Simulation summary

tetragonal CuCdAlTe$_{3}$ [I$\bar{4}$2d] / an optimally tuned hybrid (PBE-based, with a spin-orbit correction) / calculated excess of the least direct gap over the band gap, by the optimally tuned hybrid 0.00 eV
rhombohedral AlAsO$_{3}$ [R$\bar{3}$] / G0W0 with spin-orbit coupling / calculated band gap 6.46 eV
Ba7MgNb16O48 [Fmm2] / r2SCANh / calculated band gap 3.59 eV
Ta4NiAl [P4/mcc] / r2SCAN meta-GGA / shear modulus 117 GPa / Young's modulus 296 GPa
monoclinic CaLaFeMoO$_{6}$ [P2$_{1}$] / r2SCAN+U / density 5.81 g/cm³ / energy above competing phases 16 meV/atom
orthorhombic Ag$_{2}$GeSe$_{2}$S [Cmc2$_{1}$] / r2SCAN meta-GGA / bulk modulus 50 GPa
hexagonal ScHf$_{5}$ [P$\bar{6}$2m] / BEEF-vdW / density 11.48 g/cm³ / energy above competing phases -6 meV/atom / states at Fermi level 0.66 per eV per atom
monoclinic Cu$_{2}$Au$_{2}$Zn$_{7}$ [C2/m] / r2SCAN meta-GGA / formation energy -0.15 eV/atom
tetragonal Sc$_{3}$SiN [P4/mbm] / r2SCAN meta-GGA / share of the equilibrium shape on {001} 14.2 %
SrNdCuS3 [Pnma], (101) surface / r2SCAN meta-GGA / surface energy 0.61 J/m2
monoclinic Sn$_{3}$SbSe$_{6}$ [P2$_{1}$/m] / r2SCAN+rVV10 / volume 27.1 Å³/atom
Ag2NiF4 [P21/c], (100) surface, slab: large / the study of adsorption in HSE06+D4 (starting from r2SCAN's structures) / adsorption energy of CO by HSE06+D4 -0.73 eV
(010)-oriented orthorhombic Al$_{5}$Sb$_{3}$Te$_{3}$ surface [Pmm2], slab: large / the study of adsorption in HSE06 (starting from r2SCAN+rVV10's structures) (remark: at this coverage) / adsorption energy of H by HSE06 -0.53 eV
cubic Fe$_{3}$Zn [Fm$\bar{3}$m] / r2SCAN meta-GGA / magnetic moment 1.98 μB/atom
(02$\bar{2}$1)-oriented trigonal V$_{2}$Ru$_{3}$Be surface [P$\bar{3}$m1] / r2SCAN meta-GGA / work function 3.79 eV
Ba3Nb2O7 [I4/mmm] / r2SCAN+rVV10 / formation energy -3.14 eV/atom